First-principles data

LDA predicts that monoclinic CaOBr in C2/m has a lowest optical phonon at the zone centre (negative if imaginary) of 68.25 cm⁻¹.
PBEsol gives tetragonal EuFeCoP₂ in I4̄m2 a lowest optical phonon at the zone centre (negative if imaginary) of 121.6 cm⁻¹.
PET-MAD-S 1.6+D3(BJ) (machine-learned potential) predicts that InGa2Al3Sb6 in P3m1 (-1% biaxial strain in the (11-20) plane) has a lowest optical phonon at the zone centre (negative if imaginary) of 26.65 cm⁻¹.
SevenNet-l3i5 (machine-learned potential) gives CuCdScS3 in Cm a lowest optical phonon at the zone centre (negative if imaginary) of 51.17 cm⁻¹.
r2SCAN predicts that Zr2Si2TeSe in P4mm has a lowest optical phonon at the zone centre (negative if imaginary) of 83.57 cm⁻¹.
MACE-MPA-0 (machine-learned potential) gives LaNb2Al4 in I4/mmm a lowest optical phonon at the zone centre (negative if imaginary) of 84.22 cm⁻¹.
CHGNet 0.3.0+D3(BJ) (machine-learned potential) predicts that cubic selenium(VI) fluoride (SeF₆) in Im3̄m (pressure: 8 GPa) has a lowest optical phonon at the zone centre (negative if imaginary) of -127.6 cm⁻¹.
rVV10 predicts that ReNiPdSe6 in P312 (on the lattice of MnNiPdSe6) has a lowest optical phonon at the zone centre (negative if imaginary) of -60.12 cm⁻¹.
MACE-MPA-0 (machine-learned potential) gives monoclinic InAl₂As₂Sb in Pm (in the GaAl₂As₂Sb lattice) a lowest optical phonon at the zone centre (negative if imaginary) of 32.75 cm⁻¹.
PET-OMat-S (machine-learned potential) gives Nb2PtAl3 in Cmmm a lowest optical phonon at the zone centre (negative if imaginary) of 81.44 cm⁻¹.
SevenNet-l3i5 (machine-learned potential) gives tetragonal Fe₂Pd₃Cu in P4/mmm a lowest optical phonon at the zone centre (negative if imaginary) of 63.26 cm⁻¹.
r2SCAN+D3(BJ) gives monoclinic Hf₂PtSe₃STe₂ in Cm (+3% biaxial strain in (001), no Poisson relaxation) a lowest optical phonon at the zone centre (negative if imaginary) of 45.84 cm⁻¹.